Simulation summary

Q: What does DFT (r2SCAN) give for rhombohedral Ag4CuCl5 (R3m, #160) (remark: doubtful: it relaxed to a cell whose proportions differ from the given one's by over 8%)?
A: The E_f is -0.56 eV per atom.

Q: What does MACE-MPA-0 (machine-learned potential) give for tetragonal Ti2CoPd (P4/mmm, #123)?
A: The shear modulus (VRH average) is 37.27 GPa, the polycrystalline Young's modulus (Hill) is 102.2 GPa, the elastic modulus C11 is 178.5 GPa, the elastic modulus C12 is 84.33 GPa, the elastic modulus C13 is 119.6 GPa and the elastic modulus C33 is 217.4 GPa.

Task: estimate the WC result for cubic NbAg7 (Fm-3m, #225) (remark: doubtful: a missing or small moment may come from starting with too little spin, or none).
Answer: average DOS within approximately ±0.2 eV of the Fermi level 1.204 states/eV per atom

Q: What does DFT-PBEsol give for rhombohedral CrBiTe2 (R-3m, #166)?
A: The net spin moment is 0.00 Bohr magnetons per atom.

Task: estimate the OFR2 result for tetragonal Pt5ZnP (P4/mmm, #123) (at a pressure of 10 GPa).
Answer: mean atomic volume 14.3 Å³ per atom

Task: estimate the DD-RSH-CAM result for rhombohedral KClF6 (R-3m, #166).
Answer: theoretical electronic band gap 7.20 eV

Task: estimate the revTPSS result for PbSnO3 (I4/mcm) (remark: doubtful: it includes the strain energy of another functional's geometry).
Answer: E_f -1.54 eV per atom

Q: What does DFT (r2SCAN) give for hexagonal MnMoP2 (P63/mmc, #194) (remark: doubtful)?
A: The bulk modulus B_0 is 150 GPa.